Relaxed structures from a DFT study of Ta(NtBu)(NEt2)3 adsorbed on 4H-SiC(0001), with one H on each top Si atom

They can include metastable forms and reference structures, such as a clean host or a free molecule. Learned potentials proposed many of the starting structures, and made any amorphous part.

The free adsorbate (C16H39N4Ta), relaxed in r2SCAN+rVV10:
60
C16H39N4Ta
Ta 0.018 -0.131 0.082
C -2.267 2.634 -1.799
C -1.125 2.74 -0.78
C 0.007 3.593 -1.367
C -1.647 3.394 0.506
N -0.63 1.428 -0.486
H -1.918 2.132 -2.703
H -2.641 3.624 -2.069
H -3.092 2.055 -1.38
H -0.342 4.605 -1.588
H 0.378 3.146 -2.291
H 0.836 3.658 -0.661
H -0.84 3.498 1.233
H -2.428 2.773 0.949
H -2.061 4.385 0.302
C -3.551 -2.316 -0.685
C -2.449 -1.459 -1.298
N -1.173 -1.564 -0.602
C -0.587 -2.901 -0.57
C -0.32 -3.506 -1.943
H -3.671 -2.086 0.375
H -3.34 -3.383 -0.778
H -4.499 -2.125 -1.189
H -2.741 -0.409 -1.27
H -2.333 -1.723 -2.359
H -1.213 -3.583 0.023
H 0.368 -2.841 -0.025
H -1.249 -3.709 -2.478
H 0.219 -4.45 -1.846
H 0.28 -2.821 -2.547
C 3.337 -2.33 -0.898
C 2.784 -1.234 0.007
N 1.869 -0.307 -0.654
C 2.467 0.505 -1.707
C 3.499 1.51 -1.205
H 3.949 -3.026 -0.321
H 3.965 -1.921 -1.69
H 2.526 -2.89 -1.368
H 3.619 -0.687 0.468
H 2.252 -1.697 0.846
H 2.926 -0.137 -2.471
H 1.657 1.041 -2.202
H 4.368 1.021 -0.762
H 3.855 2.131 -2.029
H 3.054 2.162 -0.451
C 1.463 1.816 2.413
C 0.372 0.918 2.974
N 0.078 -0.205 2.091
C -0.482 -1.354 2.792
C -1.887 -1.12 3.34
H 1.653 2.657 3.083
H 1.169 2.22 1.441
H 2.391 1.257 2.278
H -0.527 1.519 3.171
H 0.699 0.522 3.946
H -0.509 -2.21 2.11
H 0.191 -1.637 3.617
H -2.268 -2.02 3.828
H -1.897 -0.311 4.072
H -2.564 -0.852 2.526
